Computed values

Ge-terminated Si(001)-(2×1), clean apart from the reaction site, with Ge as the top atomic layer, reaction BH* → B* + H* (decomposition of an adsorbed fragment; the group's H moves to a surface Ge atom that is two bonds from its site) bridging the two atoms of one dimer (Ge and Ge), 2.36 nm² supercell; HSE06-D3(BJ)//r2SCAN+rVV10 (remark: r2SCAN+rVV10 missed its lab check on barriers); activation barrier 1.72 eV